formula, system, theory, remark, reactant adsorption energy (negative if bound) [eV], "final-state energy with the by-product desorbed, referenced to the isolated reactants [eV]", energy of reaction ΔE_r at the most favourable site studied (reactants and products both separated) [eV], "energy change on going from infinitely separated reactants to surface-bound products, before any desorb [eV]", desorption energy of the gas-phase product [eV]
"hydroxylated α-cristobalite SiO2(101) (single silanols, 4.9 OH/nm²)", "reaction O-H* + AsCl3 → O-AsCl2* + HCl (first ligand exchange), 1.63 nm² cell", rev-vdW-DF2//r2SCAN+rVV10, not checked against measurements, -0.52, 0.20, 0.04, -0.10, 0.30